First-principles data

* Cu self-diffusion along the Σ11 (332)[1-10] symmetric tilt grain boundary in fcc Cu: DFT (r2SCAN) (remark: this method missed its lab check) copper vacancy formation energy 0.63 eV, E^f_SIA (Cu) 0.76 eV